Simulation summary

Q: What does r²SCAN give for Tl3OCl (space group P63/mmc, no. 194)?
A: The electron effective mass m* is 0.35 m₀.

Task: estimate the HSE result for KInI2 (space group R-3m, no. 166).
Answer: calculated E_g^dir 3.20 eV

Q: What does r²SCAN give for Ti5Si3N (space group P63/mcm, no. 193)?
A: The formation energy from the elements is -1.1 eV atom⁻¹.

Q: What does r2SCAN, for the best-conducting or the mean polarisation give for CaLuC4 (space group C2/m, no. 12)?
A: The energy of the first plasmon for the polarisation of highest conductivity or averaged over polarisations is 2.41 eV.

Task: estimate the r²SCAN result for NaLiSb2Te4 (space group R-3m).
Answer: electronic part of the relative permittivity (ε_el) 15.26, lowest zone-centre optical mode frequency 26 1/cm, highest optical phonon frequency for q → 0 including the nonanalytic term 257 1/cm and mean polar phonon frequency 44 1/cm

Task: estimate the r²SCAN result for Hf3Zr3NiTe2 (space group P-62m, no. 189).
Answer: V/N 21 Å3/atom

Task: estimate the r2SCAN+rVV10 result for ThZrCl8 (space group C2, no. 5).
Answer: formation energy from the elements -2.3 eV atom⁻¹

Q: What does PBEsol, for one domain at 0 K give for Li2HgGeO4 (space group I-42m)?
A: The absolute value of the piezoelectric charge constant d_33 along the c axis is 0.0 pC/N.